a-InGaZnO4 (low density, 5.24 g/cc), O atom (bonded to 2 In and 1 Ga at 1.82 to 2.15 Å), defect-free quenched configuration #4 | HSE06 on r2SCAN geometries (remark: such values missed their lab check; a learned potential made the glass) | quadrupole coupling C_Q of ¹⁷O: 5.45 MHz